First-principles data

r2SCAN+rVV10 run on LaNi2P2 (100) (I4/mmm, #139), thickness t = 5.9 Å finished: work function = 3.87 eV
WC run on InBPSb (P3m1), (11-20) surface, 5.8 Å film finished: ionization energy = 4.81 eV
DFT (PBEsol) run on Sn2Si2S2Te5Se, sheet finished: average nearest-neighbor distance = 2.534 angstrom, geometric thickness (center to center of the outermost atoms) = 3.429 angstrom, lattice constant a = 7.608 angstrom, b = 12.95 angstrom, Se–neighbour distance averaged over the 3 closest atoms = 2.632 angstrom, Te–neighbour distance averaged over the 3 closest atoms = 2.790 angstrom
DFT (PBEsol) run on N4Nb3Ta (100) (Imm2, #44), thickness t = 5.9 Å finished: density of electronic states g(E) within roughly 0.2 eV on either side of the Fermi level = 0.658 states/eV per atom
Stillinger-Weber (force field) run on zinc blende CdSe finished: highest phonon frequency at q = 0 for the cell used in the calculation = 259.7 1/cm
rev-vdW-DF2 run on Br2Pb (P-3m1, #164), isolated sheet, 1L nanosheet finished: theoretical electronic band gap = 2.79 eV [observed: bulk Br2Pb (Pnma): band gap 4.23 eV (from exciton spectrum)]
DFT (PBE) run on β-F2Sn (001), thickness t = 12.4 Å (remark: doubtful: it includes the strain energy of another functional's geometry) finished: E_surf = 0.28 J/m²
DFT (PBE) run on Cl8Li6Ni (Fm-3m, #225), Zn atom occupying a Li lattice site, 16.7% Zn-doped finished: theoretical largest energy gap near the Fermi level = 0.994 eV, theoretical gap between the highest occupied and lowest unoccupied levels = 0.994 eV
DFT (PBE) run on C5Ta4Zr (C2/m, #12), neutral C monovacancy (next to 5 Ta and 1 Zr), 30-atom supercell finished: mean outward relaxation of the nearest neighbours around the defect = 0.088 angstrom, maximum displacement of a host atom from its unrelaxed position = 0.114 angstrom
PBE+rVV10L run on CoFeMn2Ni12 (I4/mmm, #139) finished: net magnetization = 1.16 μB per atom
r2SCAN meta-GGA run on AlAs2In2N (Imm2, #44), neutral Al monovacancy, 30-atom supercell finished: density of electronic states g(E) within roughly 0.4 eV on either side of the Fermi level = 0.326 states/eV per atom
DFT (PBEsol) run on Al3Ga4Sb7 (Cm, #8), neutral Sb monovacancy (site 5 of 7), 42-atom supercell finished: mean outward relaxation of the nearest neighbours around the defect = -0.527 angstrom, maximum displacement of a host atom from its unrelaxed position = 0.837 angstrom